Q: What does r²SCAN give for Tl2Pt(CN)4 (space group P-1, no. 2)?
A: The calculated Eg (direct) is 3.30 eV.

Task: estimate the r2SCAN+rVV10 result for Sr(OH)Cl·H2O (space group Cm, no. 8).
Answer: density 2.62 g/cm^3, formation energy ΔEcp relative to the most competing phases 29 meV atom⁻¹ and atomization energy per atom 4.09 eV per atom

Q: What does r²SCAN give for Li7Fe2N3 (space group P6/mmm, no. 191)?
A: The formation energy from the elements is -0.39 eV per atom.

Q: What does GGA-PBE give for BaAuIn (space group P-62m, no. 189)?
A: The volume is 30.1 Å^3/atom.

Task: estimate the r2SCAN+rVV10 result for PdICl (space group P21/c).
Answer: formation energy from the elements -0.47 eV per atom

Task: estimate the r2SCAN+rVV10 result for La2RuI2 (space group R-3m, no. 166).
Answer: formation energy from the elements -1.00 eV per atom

Q: What does GGA-PBE give for TlAg5S4 (space group Cmc2_1, no. 36)?
A: The formation energy from the elements is -0.02 eV per atom.

Task: estimate the r²SCAN result for Cu2ZnGa2S5 (space group C222).
Answer: magnetic moment per atom 0.00 Bohr magnetons per atom

Task: estimate the GGA-PBE result for NaYbAu2 (space group Cmcm).
Answer: formation energy from the elements -0.56 eV per atom

Task: estimate the PBEsol+U+V (U and V by linear response) result for Li4FeCr3O8 (space group P-4m2) (element: Cr).
Answer: highest PBEsol+U+V on-site magnetic moment 3.87 μ_B

Task: estimate the HSEsol result for CsLiSe (space group P4/nmm, no. 129).
Answer: calculated Eg (direct) 3.26 eV, density 4.33 g/cm^3 and formation energy ΔEcp relative to the most competing phases -30 meV atom⁻¹

Q: What does r²SCAN give for Li2Mo3N2S4 (space group Cm, no. 8)?
A: The calculated Eg (direct) is 1.42 eV.

Task: estimate the r2SCAN+rVV10 result for ReNCl4 (space group I4, no. 79).
Answer: formation energy from the elements -0.65 eV per atom

Q: What does r2SCAN+D4 give for Ir3Se2Br5 (space group P-1)?
A: The density is 7.65 g/cm^3.

Task: estimate the r²SCAN result for Pa3Au (space group Cccm, no. 66) (without spin polarization).
Answer: volume 23.6 Å^3/atom

Task: estimate the PBEsol+DMFT at 600 K with a fixed double counting, paramagnetic result for YFe5Pt4 (space group Cmmm, no. 65) (double counting: fixed, kelvin: 600).
Answer: charge gap of the paramagnetic DMFT solution 0.0 eV, DMFT long-time local moment along one axis in the paramagnetic state, maximum over sites 2.6 μ_B and largest single-axis instantaneous local moment from dynamical mean-field theory 2.80 μ_B

Task: estimate the r2SCAN+U result for Ca2MnRuO6 (space group P21/c).
Answer: largest atomic magnetic moment 3.18 μ_B, saturation magnetization 0.10 T, absolute spin polarisation at the Fermi level 100 % and min(E_non-FM) − EFM -127.3 meV per magnetic atom

Task: estimate the r²SCAN result for Cs2KAs (space group P6_3/mmc, no. 194).
Answer: high-frequency dielectric constant ε∞ (r2SCAN) 6.63

Task: estimate the HSE result for RbFeO(SO4) (space group P2_1, no. 4).
Answer: calculated band gap 4.34 eV

Task: estimate the r²SCAN result for Sr2ZnBi2 (space group Pmmn, no. 59).
Answer: formation energy from the elements -0.85 eV per atom

Q: What does HSEsol give for Li2BaSiSe4 (space group I-42m, no. 121)?
A: The volume is 24.4 Å^3/atom.

Task: estimate the r2SCAN+rVV10 result for CuNiS6 (space group Pnn2, no. 34).
Answer: largest atomic magnetic moment 0.58 μ_B, saturation magnetization 0.00 T, absolute spin polarisation at the Fermi level 0.0 % and min(E_non-FM) − EFM -5 meV per magnetic atom

Task: estimate the r2SCAN+rVV10 result for BiXeBr3 (space group I4_132, no. 214).
Answer: magnetic moment per atom 0.00 Bohr magnetons per atom

Q: What does PBE with spin-orbit coupling, by independent particles and with the shift to HSE06's gap give for LiAuCl2 (space group R-3m, no. 166) (gap: HSE06, wavelength: 589, thickness: 500)?
A: The electronic part of the relative permittivity at the IPA level with spin-orbit effects is 4.17.